We ran DFT-r2SCAN on CaCuO<sub>2</sub> in #65 (calculated at 300 K) and found that its median mean free path (MFP) of heat-conducting phonons is 7.3 nm, its median group velocity of heat-carrying phonons is 4.0 km/s and its median relaxation time τ of the heat carriers is 1.9 ps.
When Cu<sub>2</sub>InGaTe<sub>4</sub> in #121 (calculated at 600 K) is calculated with r²SCAN+rVV10, the median mean free path (MFP) of heat-conducting phonons is 63 nm, the median group velocity of heat-carrying phonons is 2.0 km/s and the median relaxation time τ of the heat carriers is 34 ps.
When BSe in R-3m (at 300 K) is calculated with r²SCAN+rVV10, the median mean free path (MFP) of heat-conducting phonons is 160 nm, the median group velocity of heat-carrying phonons is 3.3 km/s and the median relaxation time τ of the heat carriers is 41 ps.
When Mg2Co3CrS8 in R-3m (at 600 K) is calculated with DFT-r2SCAN, the median mean free path (MFP) of heat-conducting phonons is 59 nm, the median group velocity of heat-carrying phonons is 3.5 km/s and the median relaxation time τ of the heat carriers is 13 ps.
We ran DFT-r2SCAN on BaTe<sub>2</sub>O<sub>6</sub> in #63 (calculated at 600 K) and found that its median mean free path (MFP) of heat-conducting phonons is 0.99 nm, its median group velocity of heat-carrying phonons is 2.2 km/s and its median relaxation time τ of the heat carriers is 0.52 ps.
We ran DFT-r2SCAN on LiAlAs<sub>2</sub>O<sub>7</sub> in #5 (calculated at 300 K) and found that its median mean free path (MFP) of heat-conducting phonons is 17 nm, its median group velocity of heat-carrying phonons is 3.4 km/s and its median relaxation time τ of the heat carriers is 4.8 ps.
We ran DFT-r2SCAN on GeSi in #51 (calculated at 600 K) and found that its median mean free path (MFP) of heat-conducting phonons is 160 nm, its median group velocity of heat-carrying phonons is 3.3 km/s and its median relaxation time τ of the heat carriers is 43 ps.
We ran r²SCAN+U on alpha-manganese oxyhydroxide (calculated at 600 K) and found that its median mean free path (MFP) of heat-conducting phonons is 17 nm, its median group velocity of heat-carrying phonons is 3.8 km/s and its median relaxation time τ of the heat carriers is 4.0 ps.
We ran r²SCAN+rVV10 on potassium hexachlorocadmate (K<sub>4</sub>CdCl<sub>6</sub>) in #167 (calculated at 300 K) and found that its median mean free path (MFP) of heat-conducting phonons is 7.6 nm, its median group velocity of heat-carrying phonons is 1.9 km/s and its median relaxation time τ of the heat carriers is 3.3 ps.
We ran DFT-r2SCAN on SrY2O4 in Cmcm (at 300 K) and found that its median mean free path (MFP) of heat-conducting phonons is 24 nm, its median group velocity of heat-carrying phonons is 3.1 km/s and its median relaxation time τ of the heat carriers is 7.0 ps.
When marcasite ruthenium diphosphide (calculated at 600 K) is calculated with DFT-r2SCAN, the median mean free path (MFP) of heat-conducting phonons is 33 nm, the median group velocity of heat-carrying phonons is 4.1 km/s and the median relaxation time τ of the heat carriers is 7.4 ps.
When NiAs-type manganese selenide (calculated at 300 K) is calculated with DFT-r2SCAN, the median mean free path (MFP) of heat-conducting phonons is 7.0 nm, the median group velocity of heat-carrying phonons is 2.2 km/s and the median relaxation time τ of the heat carriers is 2.7 ps.
When LaY<sub>3</sub>O<sub>6</sub> in #206 (calculated at 300 K) is calculated with DFT-r2SCAN, the median mean free path (MFP) of heat-conducting phonons is 87 nm, the median group velocity of heat-carrying phonons is 2.9 km/s and the median relaxation time τ of the heat carriers is 26 ps.
When Ba<sub>2</sub>Mg<sub>2</sub>As<sub>2</sub>O in #194 (calculated at 300 K) is calculated with r²SCAN+rVV10, the median mean free path (MFP) of heat-conducting phonons is 29 nm, the median group velocity of heat-carrying phonons is 2.0 km/s and the median relaxation time τ of the heat carriers is 15 ps.
When RbScO<sub>2</sub> in #194 (calculated at 300 K) is calculated with DFT-r2SCAN, the median mean free path (MFP) of heat-conducting phonons is 17 nm, the median group velocity of heat-carrying phonons is 3.4 km/s and the median relaxation time τ of the heat carriers is 6.9 ps.
When AgScTe<sub>2</sub> in #113 (calculated at 300 K) is calculated with r²SCAN+rVV10, the median mean free path (MFP) of heat-conducting phonons is 21 nm, the median group velocity of heat-carrying phonons is 1.6 km/s and the median relaxation time τ of the heat carriers is 11 ps.